ReV3S6Se2 (P3m1, #156) was studied in PBE+D3(BJ), where its electronic density of states near the Fermi level (within about 0.4 eV) equals 0.613 states/eV per atom, its spin polarization around the Fermi energy equals -7.91 % and its maximum site-projected spin moment equals 0.734 Bohr magnetons.

TiZrS2Se2 (P3m1) was studied in PBE+D3(BJ), where its ρ_calc equals 4.732 g/cm^3, its mean nearest-neighbour distance equals 2.527 Å, its lattice parameter along the a axis equals 3.558 Å, its lattice parameter c equals 11.56 Å and its average distance from the Zr site to its 6 nearest neighbors equals 2.596 Å.

Within DFT-LDA, VFeS2Se2 (P-6m2, #187) is found to have a computed band gap of 0.0 eV.

La2MgO4 (I4/mmm, #139) ((001) in-plane biaxial strain of -0.8%) was studied in DFT (r2SCAN), where its strain along the (001) plane normal equals 0.579 %.